| compound | symmetry | functional | largest sphere-integrated Cr moment magnitude [μ_B] |
|---|---|---|---|
| Y2CrSbO7 | Imma | HSE06 hybrid DFT | 2.50 |